According to ωB97X-D3(BJ), gaseous Y(OAc)3⁻ (doublet, anion of: tris(acetato)yttrium) (remark: the ion is at best metastable) has a minimum Y–O distance between central atom and ligand of 2.335 angstrom, a maximum centre-to-ligand Y–O distance of 2.376 angstrom, a smallest angle subtended at yttrium by two bonded oxygen atoms of 56 ° and a maximum O-Y-O angle of 162 °.